Simulation summary

Compound	Symmetry	System	Functional	Remark	Result	lab value
Mn3C2	R-3c	interstitial N	DFT-r2SCAN	with one C atom pushed out of its site	volume occupied by a single inserted N atom 0.6 Å3	-
ZrTiZnN	Cmcm	-	DFT-r2SCAN	-	formation enthalpy -1.21 eV atom⁻¹	-
Tl3TaS4	I-43m	-	DFT-HSE06	-	calculated band-gap energy 3.27 eV	optical gap 2.6 eV (optical transmittance edge)
NbNi2	Fd-3m	(210) surface plane	DFT-r2SCAN	-	WF 4.20 eV	-
MgSiAsP	I212121	interstitial C (C_i)	the study of a defect (r2SCAN, against HSE06's band edges)	-	E_form (mid-gap Fermi level, growth conditions favoring the defect) 3.73 eV; interstitial E_f at EF = Eg/2 (elemental chemical potential) 3.41 eV	-
InHf3N2	P63/mmc	-	DFT-r2SCAN	-	density 12.56 g cm⁻³; formation energy with respect to competing phases 27 meV atom⁻¹; cohesive energy of the solid 6.60 eV atom⁻¹; electronic density of states at the Fermi level N(EF) 0.36 per eV per atom	-
Zr5BSb3	P63/mcm	(10-10) surface plane	DFT-r2SCAN	-	WF 4.10 eV	-
spinel MnRh2O4	-	-	r2SCAN+U	-	magnetization M 0.00 μ_B/atom	-
Mn2Ru3Ga4	P-3m1	(10-13) surface plane	DFT-r2SCAN	-	surface energy per unit area 1.38 J m⁻²	-
InGa3As4	P-43m	-	HSEsol	-	formation enthalpy -0.40 eV atom⁻¹	-
paramontroseite VO2	Pnma	-	DFT-r2SCAN	-	elongation of the equilibrium morphology 1.11; ECS flatness 1.05; relative area of the most exposed facet family in the Wulff construction 45 %; area-averaged γ of the equilibrium crystal shape (ECS) 0.545 J m⁻²; formation energy E_f of 5 nm NPs -2.522 eV atom⁻¹; sphericity of the equilibrium crystal shape 0.91	-
AgIn5O8	F-43m	-	r2SCAN+rVV10	-	volume per atom 13.8 Å3/atom	-
Ag2SnTe2Se	Cmc21	interstitial Li (Li_i)	the study of a defect (r2SCAN+rVV10, against HSE06's band edges)	-	E_form (mid-gap Fermi level, growth conditions favoring the defect) 0.59 eV; interstitial E_f at EF = Eg/2 (elemental chemical potential) -1.44 eV	-
NiGeF6	R-3	-	r2SCAN+U	-	calculated band-gap energy 5.28 eV	-
Cu2MgSnSe4	I-42m	-	the study of doping limits (r2SCAN, against HSE06's band edges)	-	p-type doping limit above the VBM 0.21 eV; depth of the n-type pinning level below the bottom of the conduction band 0.25 eV	-
Sb2Te2S	R-3m	-	the single-layer tool (HSE06, on r2SCAN+rVV10's structure)	-	HSE06 band gap of the free-standing monolayer 1.15 eV	-
SrSiO3	Pm-3m	-	HSE06 with spin-orbit coupling where it matters, over all directions	-	effective mass of electrons 0.34 m_e	-
PtAs	P-3m1	-	DFT-r2SCAN	-	formation enthalpy -0.40 eV atom⁻¹	-
low clinoenstatite magnesium metasilicate	-	interstitial Zn (Zn_i)	r2SCAN, against HSE06's band edges	-	depth of the donor charge transition level from the CBM 1.95 eV; acceptor level above the VBM 6.34 eV; deepest defect level measured from the nearest band edge 1.95 eV	-
DyPt4P3	P4/mmm	-	DFT-r2SCAN	4f moments left out	magnetization M 0.00 μ_B/atom	-
BaLaAlO4	P212121	-	DFT-HSE06	-	calculated direct gap Eg^dir 6.07 eV; calculated energy gap including spin-orbit interaction 6.06 eV	-
SrGa3Ge	I4mm	-	r2SCAN+rVV10	-	elongation of the equilibrium morphology 1.03; ECS flatness 1; relative area of the most exposed facet family in the Wulff construction 39 %; area-averaged γ of the equilibrium crystal shape (ECS) 0.77 J m⁻²; formation energy E_f of 5 nm NPs -0.295 eV atom⁻¹; sphericity of the equilibrium crystal shape 0.94	-
Y3AgN	Pm-3m	-	DFT-r2SCAN	-	formation enthalpy -0.85 eV atom⁻¹	-
GaRuO4	P21/c	neutral O monovacancy (V_O), O-rich	DFT-r2SCAN	-	formation energy E_f 2.20 eV	-